Computed values

Pt3Hg2Pb in P6/mmm, No. 191 by r2SCAN → decomposition energy (negative if stable) -21 meV atom⁻¹
VTc in Pm-3m, No. 221 by r2SCAN → decomposition energy (negative if stable) -96 meV atom⁻¹, DOS(EF) 0.32 per eV per atom
MnNi3N in Pm-3m by r2SCAN → decomposition energy (negative if stable) 96 meV atom⁻¹, DOS(EF) 0.73 per eV per atom
BaAcSb in I4/mmm, No. 139 by r2SCAN+rVV10 → decomposition energy (negative if stable) 75 meV atom⁻¹, DOS(EF) 0.82 per eV per atom
Lu5YNiCu3 in P4mm, No. 99 by r2SCAN → decomposition energy (negative if stable) 35 meV atom⁻¹, DOS(EF) 0.74 per eV per atom
AlNbO3 in P-6m2, No. 187 by r2SCAN → decomposition energy (negative if stable) 0 meV atom⁻¹
Ge2TeI2 in P-3m1, No. 164 by r2SCAN+rVV10 → decomposition energy (negative if stable) 25 meV atom⁻¹